Computed values

With r²SCAN + T-matrix and Boltzmann transport, we obtain for an interstitial iron atom in wurtzite AlN [P63mc, No. 186] (charge +3, 1 unpaired electron, no free-carrier scattering, 1e20 defects/cm³) (remark: this method missed its lab check on dopants that give free carriers; the defect's scattering is probably a little low; leaves out scattering by the defect's spin or reorientation) an average inverse relaxation time for phonon-defect scattering at 2 THz (force-constant change ΔK only) of 0.21 ns⁻¹, an average inverse relaxation time for phonon-defect scattering at 3 THz (force-constant change ΔK only) of 1.2 ns⁻¹, an average inverse relaxation time for phonon-defect scattering at 4 THz (force-constant change ΔK only) of 4.6 ns⁻¹, an average inverse relaxation time for phonon-defect scattering at 6 THz (force-constant change ΔK only) of 140 ns⁻¹, an average inverse relaxation time for phonon-defect scattering at 8 THz (force-constant change ΔK only) of 120 ns⁻¹ and an average inverse relaxation time for phonon-defect scattering at 12 THz (force-constant change ΔK only) of 210 ns⁻¹.
Calculations on the gas-phase dissociative ionization e⁻ + BMe2(CH2SiMe3) → BMe2 + CH2SiMe3⁺ (rearranged) + 2 e⁻ with PBE0-D3(BJ)//ωB97X-D3(BJ) (remark: not checked against measurements) yield a thermochemical reaction threshold ΔE(0 K) of 10.76 eV.
With r²SCAN on HSE06 geometries, we obtain for Os on In's site in bixbyite In2O3 [Ia-3] (charge +2, spin 3/2, on the In site with 6 O at a mean 2.18 Å, about S6 symmetry, nucleus: Os with 6 O at 1.97 to 1.98 Å, part of the defect and with the most spin) (remark: transition-metal guests' couplings missed their lab check; the orbital term is left out, and may be large; the isotropic part lacks core polarization; in a test radical the isotropic part was over 25% off the all-electron value) a b(¹⁸⁹Os) (with A∥ = a + 2b) of 2.09 MHz.
With B3LYP-D4/C-PCM, we obtain for intermediate 3 for the NH3-mediated scission of the Si–N bond in Si(NHSiH3)3–NH2 (model cluster for SiNₓ) in water (3 further explicit waters, etchant at 1 mol/L, associative path; at this point: adduct) a d(Si–N) for the bond to the leaving group of 2.042 Å, an internuclear separation R(Si–O) of the new bond of 1.811 Å and an angle between the newly bound group and the leaving group at the reaction center of 82 degrees.
With harmonic transition-state theory on optB88-vdW//rev-vdW-DF2, we obtain for the reaction MoCp(CO)2(NO)* → MoCp(CO)(NO)* + CO* on Mo(110) precovered with 4.6 NH per nm² (1.75 nm² cell) (remark: the same calculation in rev-vdW-DF2 missed its lab check on clean surfaces' barriers; an adsorbed state may be short-lived; may be too fast, as any rise to the separated fragments isn't counted) a log10 of the rate constant of the forward reaction in s⁻¹ at 200 °C of 8.4, a log10 of the rate constant of the forward reaction in s⁻¹ at 300 °C of 9.2 and a log10 of the rate constant of the forward reaction in s⁻¹ at 400 °C of 9.8.
Calculations on Mn on Ga's site next to interstitial H in wurtzite GaN [P63mc] (charge +1, spin 2, about Cs symmetry, nucleus: Ga with 4 N at 1.94 to 1.97 Å, 3.34 Å from the atom with the most spin, mean of 2 alike) with r²SCAN on HSE06 geometries yield a ⁶⁹Ga nuclear quadrupole coupling eQV_zz/h of 6.86 MHz and a N↑ − N↓ in the atom's Voronoi cell of 0.011 electrons.
Calculations on the etch step (*N)ZrF3 + HF(g) + H2O(g) → *NH + H2O(g) + ZrF4(g) (HF breaking the last Zr-N back bond, with H2O as the proton's relay; once the site has reacted with 2 HF; Zr in place of the reacting Si atom; the site also has a dative bond to *NH2) on β-Si3N4(0001) with NH2 and NH coverages of 6.0 and 6.0 nm⁻² (1.50 nm² cell) with HSE06-D3(BJ)//r²SCAN+rVV10 with a ωB97M-V cluster correction (remark: not checked against measurements) yield an energy of co-adsorption of both molecules prior to reaction (exothermic negative) of -1.47 eV, an energy of reaction for infinitely separated reactants and products of 0.51 eV, an energy of the adsorbed products relative to the separated reactants of -2.12 eV and a desorption energy E_des of both gas-phase products of 2.63 eV.
With HSE06 ΔSCF on r²SCAN+rVV10 geometries, we obtain for an S atom (bonded to 2 H, and to Ga of the surface) of intact adsorbed H2S on clean (110) surface of GaAs (coverage 0.74 per nm²) (remark: its lab check passed, but had no case like this) a S 2p3/2 BE (vs. E_vac of the adsorbate-free surface, one-point calibration to experiment) of 168.58 eV.
With LAK on r²SCAN geometries, we obtain for an O atom (bonded to 3 In and 1 Ga at 1.91 to 2.23 Å) in amorphous In-Ga-Zn oxide (In:Ga:Zn = 3:2:1) (defect-free, quenched sample 4) (remark: such values missed their lab check; a learned potential made the glass; the sign means little, as η is near 1) a ¹⁷O quadrupole coupling constant (C_Q) of 1.82 MHz.
Calculations on an H atom (neighbours Ga at 1.62 Å (which has 3 O), Ga at 1.98 Å (4 O); nearest O at 2.58 and 2.62 Å) at an O vacancy holding one H (charge 0; as H on metal; the missing O was bonded to 1 In and 2 Ga; nearest metals Ga at 1.8 Å, Ga at 2.0 Å, In at 2.5 Å, In at 2.6 Å and Ga at 3.5 Å) in In-Ga-Zn oxide (amorphous, 2:3:1 metal atomic ratio) with HSE06 on r²SCAN geometries (remark: a learned potential made the glass; it may ionize in a larger cell; this form is never the stable one in HSE06) yield a s-like net spin within the atom's PAW radius of 0.003 electrons.
With r2SCAN, we obtain for an O vacancy near the interface of amorphous La2O3 on amorphous HfO2 (1.2 Å into the amorphous La2O3 from interface 1, total charge +1, reaction: H in the O vacancy → the vacancy + H on a nearby anion) (remark: one path at one site in one model; an end point may not be fully relaxed; may include a change elsewhere in the stack; only H's modes are counted; not checked against measurements) a zero-point energy contribution to the forward reaction barrier for hydrogen (¹H) of -0.019 eV, a ΔE_ZPE‡ (forward, D) of -0.013 eV, a zero-point contribution to the barrier of the back reaction with hydrogen of -0.137 eV, a zero-point correction to the reverse barrier with deuterium of -0.097 eV, a ZPE correction to the reaction energy (H) of 0.118 eV and a zero-point energy correction to the reaction energy, with deuterium of 0.083 eV.
With PBEsol on HSE06 geometries, we obtain for Al on Zr's site next to Sc on Hf's site in HfZrO4 [Pc] (polar orthorhombic phase, Hf and Zr in alternate (001) planes, charge -1, spin 1/2, about C1 symmetry, nucleus: Sc with 7 O at 2.04 to 2.41 Å, part of the defect, 2.41 Å from the atom with the most spin) (remark: not checked against measurements; this charge is never the stable one) a ⁴⁵Sc quadrupolar coupling constant C_Q of -25.8 MHz.
Calculations on an iodine-for-selenium substitution in ordered Mg0.25Zn0.75Se [P-43m, No. 215] (an ordered alloy) with r²SCAN with HSE06 band edges + a hydrogenic model with r²SCAN's band mass (remark: the host's gap may be too narrow; this method missed its lab check) yield a (0/+) defect level above the top of the valence band of 2.61 eV and a (0/+) defect level below the bottom of the conduction band of 0.03 eV.
With PBEsol on HSE06 geometries, we obtain for a titanium-for-silicon substitution adjacent to an interstitial nitrogen atom in 4H-SiC (4H polytype, charge 0, spin 1/2, on the quasi-cubic site of Si, about Cs symmetry, nucleus: Si with 1 N at 1.67 Å and 3 C at 1.85 to 1.86 Å, 1.67 Å from the atom with the most spin) a N↑ − N↓ in the atom's Voronoi cell of 0.007 electrons.
Calculations on La migration by the vacancy mechanism in Mo2C [Pbcn] (on Mo's site, paired with a vacancy of Mo, axes a < c < b) with PBEsol on r²SCAN geometries (remark: not checked against measurements; activation energies built on it missed their lab check) yield an activation energy for migration in the [20-1] direction of 4.92 eV, an upper bound on the migration barrier for three-dimensional diffusion of 5.07 eV and an energy of the highest solute–vacancy exchange transition state above the lowest-energy solute–vacancy pair of 3.97 eV.
Calculations on the aqueous-phase reaction between H2O2 and Si(OH)2(NHSiH3)2 forming SiH3(NH2) and Si(OH)2(OOH)(NHSiH3) (undissociated molecules at 1 mol/L in pure water, no explicit solvent) with LC-ωPBE-D3(BJ)/SMD//B3LYP-D4 (remark: checked against only a few measurements) yield a Δ_rG(25 °C) of -6.6 kJ/mol.
With PBEsol + Landauer transport, we obtain for H at the Σ9 (114)[1-10] symmetric tilt grain boundary in bcc W (interstitial, 4.69 solute atoms per nm²) (remark: the same calculation in r2SCAN missed its lab check on pure metals' clean boundaries; the functionals differ widely on the added resistance; may not be converged) a solute-induced increase in specific grain boundary resistance of 0.050 fΩ m², a resistance–area product (RA) of 1.27 fΩ m², a mean probability of electron backscattering at the interface of 54.7 % and a Landauer conductance per unit cross-sectional area of 0.4308 ×10¹⁵ S/m².
Calculations on a Zn atom (bonded to 4 O; 3.84 Å from the defect) at interstitial H (charge -1; as H on metal; nearest metals Ga at 1.5 Å, Ga at 2.6 Å, Ga at 2.8 Å, Ga at 3.1 Å and Zn at 3.1 Å) in gallium zinc oxide (amorphous, 2 Ga per 1 Zn) with HSE06 on r²SCAN geometries (remark: such values missed their lab check; a learned potential made the glass; usually not the lowest form at this charge; includes a lasting rearrangement of the glass) yield a C_Q (e²qQ/h) of ⁶⁷Zn of 22.3 MHz.
With LAK on r²SCAN geometries, we obtain for Pb-doped AlN (P63mc, 2.78% of Al sites substituted, 1.3×10²¹ cm⁻³) (periodic array of neutral dopants, at the undoped r2SCAN lattice, no spin-orbit coupling) (remark: not checked against measurements; the conduction band edge is ill-defined) a dopant-induced shift of the lowest split conduction-band-edge level in the minority spin channel of -1.776 eV, a spectral weight carried by the lowest level split from the bottom of the conduction band, for minority spin of 22 %, a minority-spin CB edge shift (doped − undoped), second-lowest split level of 0.226 eV and a spectral weight of the second-lowest CBM-derived level (minority spin) of 76 %.
With ωB97M-V/SMD//B3LYP-D4, we obtain for the first transition state in the aqueous cleavage of the Si-O bond of Si(OH)F2-OH by water (3 further explicit waters, in pure water, associative path; at this point: Si-O forms) (remark: the vibrations don't confirm a saddle) a WBI of the forming Si–O bond of 0.18.
Calculations on Cl migration by the interstitial mechanism in Ta2AlC [P63/mmc] (in the fastest direction, within the (001) plane, under 1 bar of Cl2, as if the solution stayed dilute and no compound formed) with r²SCAN + harmonic transition-state theory (remark: not checked against measurements) yield a log₁₀ of the permeability Φ (atoms m⁻¹ s⁻¹) at 100 °C of -44.5, a log₁₀ of the permeability Φ (atoms m⁻¹ s⁻¹) at 400 °C of -16.8 and a log₁₀ of the permeability Φ (atoms m⁻¹ s⁻¹) at 800 °C of -3.9.
Calculations on HCHO* → CH2* + O* on Ir(111) precovered with 2.9 PF3/nm² (1.03 nm² cell) with rev-vdW-DF2 (remark: this method missed its lab check on clean surfaces' barriers; an adsorbed state may be short-lived) yield a reverse barrier referenced to the products adsorbed separately of 1.14 eV.
Calculations on the 14 O atoms (those within 4 Å of the defect) at an O vacancy holding one H (charge +1; as H on metal; the missing O was bonded to 2 In and 2 Zn; nearest metals Zn at 1.9 Å, Zn at 2.0 Å, In at 2.2 Å, In at 2.4 Å and Ga at 3.3 Å) in In-Ga-Zn oxide (amorphous, 5:1:3 metal atomic ratio) with r2SCAN (remark: not checked against measurements; a learned potential made the glass; without the cell's charged background, about 0.2 eV higher per unit of positive charge) yield an average O 1s XPS binding-energy shift (initial-state approximation, referenced to the same atoms without the defect) of -0.02 eV.
With PBE0-D3(BJ)/SMD//B3LYP-D4, we obtain for Si–N bond cleavage by aqueous H2F3⁻ in the silicon nitride cluster model Si(NHSiH3)(OH)2-NHSiH3 (3 further explicit waters, etchant at 1 mol/L, associative path) (remark: this method missed its lab check) a ΔG_RC relative to isolated reactants (T = 25 °C) of 8.9 kJ/mol, a G(TS1) − G(separated reactants) for Si–F bond formation with H transfer at 25 °C of 55.5 kJ/mol, a free energy of the adduct intermediate relative to the isolated reactants at 25 °C of -2.0 kJ/mol, a relative free energy of TS2 at 25 °C (Si-N cleavage, separated reactants taken as zero) of 8.7 kJ/mol and a ΔG of the product complex vs. separated reactants (25 °C) of -37.6 kJ/mol.